DFT results

GGA-PBEsol run on TaNb2VO10 (Pm, #6) finished: shortest distance from V to its first shell of neighbours = 1.603 Å, longest distance from V to its first shell of neighbours = 2.034 Å
GGA-PBEsol run on CsCd4P3 (R-3m, #166) finished: bulk modulus = 45 GPa